Computed values

Crystal, Space group, Functional, Result
CuPt-ordered InGaAs2, R3m, "the study of doping limits (r²SCAN+rVV10, against HSE06's band edges)", p-type doping limit above the valence-band top -0.69 eV; n-type doping limit below the conduction-band bottom -0.89 eV
Cr₃SrO₄, Pm3̄n, r²SCAN, formation energy -2.06 eV per atom